DFT results

Calculations on Sn2Zn4S3Se3 (Cm, #8) with PBEsol yield a mean bond length between the Zn site and its 6 nearest neighbours of 2.860 Å. With PBEsol, we obtain for Ge2Zn2S3Te (Cm, #8) a mean bond length between the Zn site and its 6 nearest neighbours of 2.784 Å. With HSE06, we obtain for ZnBi2O4 (C2/m) a mean bond length between the Zn site and its 6 nearest neighbours of 2.414 Å. With r²SCAN, we obtain for Zn4PbS3Se2 (C2/m, #12) a mean bond length between the Zn site and its 6 nearest neighbours of 2.653 Å. With PBEsol, we obtain for zinc iron selenide (ZnFe2Se4) (C2/m, #12) a mean bond length between the Zn site and its 6 nearest neighbours of 2.601 Å. Calculations on ZnBaGeS4 (P21/m, #11) with r²SCAN yield a mean bond length between the Zn site and its 6 nearest neighbours of 2.590 Å. With r²SCAN, we obtain for Zn2P2O7 (P21/c) a mean bond length between the Zn site and its 6 nearest neighbours of 2.142 Å. Calculations on lead zinc tin sulfide (Pb3Zn2Sn3S8) (Cm, #8) with PBEsol yield a mean bond length between the Zn site and its 6 nearest neighbours of 2.688 Å.